* M-phase (P21/c) ZrO₂ (001) film with 6 layers of metal ions and vacuum on both sides, bare 2×1 supercell of 54 Å² with 2 Sc substituting for Zr and 1 O vacancy, dopants in cation layer 2 from the surface: r2SCAN+rVV10 (remark: not checked against measurements; includes a move of the O vacancy to the surface; the k-mesh can miss a band edge) depth of the valence band maximum below the vacuum level of the face near the dopants 6.75 eV, energy from the valence band maximum to the vacuum level at the far face 8.10 eV, electron affinity (EA) at the face closest to the dopants 2.62 eV, EA (far face) 3.98 eV, calculated band gap Eg (counting any surface states) 4.1 eV
* amorphous Ga-Zn-O with Ga:Zn = 5:1, Ga atom (bonded to 5 O; 3.70 Å from the defect) at interstitial H (charge -1; as H on metal; nearest metals Zn at 1.7 Å, Ga at 1.7 Å, Zn at 2.5 Å, Ga at 2.9 Å and Ga at 3.1 Å): LAK on r2SCAN geometries (remark: such values missed their lab check; a learned potential made the glass; usually not the lowest form at this charge) C_Q (e²qQ/h) of ⁷¹Ga 14.7 MHz